Calculated properties

crystal & space group & system & theory & remark & ω_max(Γ) [cm^-1] \\
\hline
In₄GaAsP₄ & R3m & - & PBEsol & without LO-TO splitting & 351 \\
calcium ferrite-type strontium indate & - & [001] axis strained by +2.4%, remaining dimensions unchanged & r2SCAN & without LO-TO splitting & 570 \\
SrCdS₂O₈ & R3̄ & - & PBEsol & without LO-TO splitting & 1146 \\
Y₂TeSeF₂ & C2/m & (010)-plane biaxial strain: +0.5% & PBEsol & without LO-TO splitting & 432 \\
TaTiSb & P4/nmm & - & PET-MAD-S 1.6 (machine-learned potential) & without LO-TO splitting & 336 \\
Nb₄GaSi & I422 & constrained to the Zr₄GaSi lattice & HSE06 & without LO-TO splitting & 296 \\
SnGeSi₆ & P4̄2m & (001) biaxial strain, ε∥ = +2.4%, ε⊥ = 0 & PET-OMAD-S (machine-learned potential) & without LO-TO splitting & 439 \\
Ba₄CaTe₅ & I4/mmm & constrained to the Sr₄CaTe₅ lattice & PBEsol & without LO-TO splitting & 202 \\
CoAl₂ & Fm3̄m & - & r2SCAN & without LO-TO splitting & 333 \\
La2AuGe & Amm2 & - & HSE06 & without LO-TO splitting & 147 \\
NaAuF4 & I4/mcm & - & SevenNet-l3i5 (machine-learned potential) & without LO-TO splitting & 537 \\
Sr₂FeAuP₂ & P6̄m2 & - & PBEsol & not the ground state; without LO-TO splitting & 310 \\